First-principles data

Experiment gives AgInTe2 (I-42d) a band gap of 1.0 eV (approximate). Calculations on silver indium telluride (space group R3m, no. 160) with GGA-PBEsol yield a calculated bandgap of 0.00 eV. Calculations on MgCdSn$_{2}$O$_{6}$ (space group R3, no. 146) with WC yield a direction-averaged hole mass m$_{h}$ (harmonic mean) of 2.208 m_0. With GGA-PBEsol, we obtain for LiVO$_{2}$ (space group R$\bar{3}$m, no. 166) a min. optical phonon freq. at Γ (imag. as negative) of 278.6 1/cm. With GGA-PBEsol, we obtain for Ca$_{2}$ZrTiO$_{6}$ (space group P4/mmm, no. 123) a volume of 12.6 Å3/atom. With r²SCAN, we obtain for TiNbRu$_{2}$ (space group P4/mmm, no. 123) a DOS near E$_{F}$ (about ±0.2 eV) of 0.679 states/eV per atom and a mean carrier speed at the Fermi energy of 3.797 10⁵ m/s. With GGA-PBEsol, we obtain for Ti3PtSi4 (space group Pm) a lattice parameter a of 4.922 Å, a b of 3.716 Å, a unit-cell parameter c of 6.332 Å, a mass density of 6.469 g cm⁻³, a mean NN distance of 2.463 Å and an angle between the a and c axes of the conventional cell of 91.59 °. With GGA-PBE, we obtain for ordered In₀.₅Ga₀.₅AlO₃ (space group Cm, monoclinic) (biaxial ε_∥ = +4.5%, (010) plane) (remark: doubtful) a direction-averaged hole mass m$_{h}$ (harmonic mean) of 4.181 m_0. With WC, we obtain for TaW$_{2}$Mo$_{3}$N$_{6}$ (space group P3m1, no. 156) (+1.5% biaxial strain in the (11-20) plane) a DOS near E$_{F}$ (about ±0.4 eV) of 0.680 states/eV per atom.